DFT results

Sr-Mg-Rh-Ir compound Sr$_{2}$Mg$_{6}$RhIr [Fm-3m] by r2SCAN meta-GGA -> real part ε$_{1}$ of the complex permittivity for 633 nm light 5.9, imaginary dielectric function ε$_{2}$(633 nm) 12
La-Rh-Sn compound La$_{3}$RhSn$_{5}$ [P-62m] by r2SCAN meta-GGA -> number of 5s electrons per tin atom in filled states 1.4, centroid of the occupied Sn 5s PDOS (E$_{F}$ = 0) -7.39 eV, number of 5p electrons per tin atom in filled states 2.6, centroid of the occupied Sn 5p PDOS (E$_{F}$ = 0) -2.73 eV
zinc cobalt manganese fluoride (ZnCoMnF$_{6}$) [P-31c] by r2SCAN+U -> Pugh's ratio B/G 2.80, speed of sound (longitudinal) 5.65 km s⁻¹, shear wave velocity 2.78 km s⁻¹, average sound velocity 3.12 km s⁻¹, Debye temp. 406 K, theoretical minimum κ$_{L}$ 1.2 W/mK
actinium bismuth oxide (AcBiO$_{4}$) [I4$_{1}$/a] by r2SCAN meta-GGA -> energy separation ΔE to the next valence band 0.00 eV
Ba2BeUS5 [Cmc21] by r2SCAN+rVV10 -> nearest-neighbour bond length d(Be–S) 2.02 angstrom, nearest-neighbour bond length d(U–S) 2.62 angstrom, nearest-neighbour bond length d(Ba–S) 3.06 angstrom
Ru-Ag-Sn compound RuAgSn$_{4}$ [I4/mcm] by r2SCAN meta-GGA -> number of 5p electrons per tin atom in filled states 2.5, centroid of the occupied Sn 5p PDOS (E$_{F}$ = 0) -3.49 eV
Hf$_{4}$GaC$_{2}$S [P-6m2] by r2SCAN meta-GGA -> density of states at the Fermi level 0.19 per eV per atom
niobium gold gallium carbide (Nb$_{4}$AuGaC$_{2}$) [P-6m2] by r2SCAN meta-GGA (remark: metallic, and in good metals electrons carry most of the heat) -> electronic thermal conductivity LσT at room temperature (Wiedemann–Franz) 25 W/mK, Pugh's ratio B/G 1.99, speed of sound (longitudinal) 5.97 km s⁻¹, shear wave velocity 3.28 km s⁻¹, average sound velocity 3.65 km s⁻¹, Debye temp. 444 K, theoretical minimum κ$_{L}$ 1.2 W/mK
Mg-Pd-Ga compound MgPd$_{3}$Ga [Cmcm] by r2SCAN meta-GGA -> volume-normalised absorption cross-section of a small spherical particle in water over 400–700 nm 29 μm²/μm³, volume-normalised absorption cross-section of a small spherical particle in water over 700–1350 nm 4.3 μm²/μm³
Sm-Rh-In compound SmRhIn [P-62m] by r2SCAN meta-GGA -> number of 5d electrons per samarium atom in filled states 2.1, centroid of the occupied Sm 5d PDOS (E$_{F}$ = 0) -2.27 eV, number of 4d electrons per rhodium atom in filled states 8.5, centroid of the occupied Rh 4d PDOS (E$_{F}$ = 0) -2.16 eV, number of 5s electrons per indium atom in filled states 1.1, centroid of the occupied In 5s PDOS (E$_{F}$ = 0) -5.88 eV
barium niobium oxide (Ba$_{13}$Nb$_{14}$O$_{42}$) [P-1] by r2SCAN meta-GGA -> modulus of rigidity 102 GPa, elastic modulus 260 GPa, lateral contraction ratio ν 0.27, density 6.53 g cm⁻³, bulk modulus B 187 GPa, A^U 0.12
potassium manganese vanadium telluride (KMnVTe$_{3}$) [P2$_{1}$/m] by r2SCAN+rVV10 -> absolute local spin moment on Mn including SOC 4.11 Bohr magnetons, absolute local spin moment on V including SOC 2.07 Bohr magnetons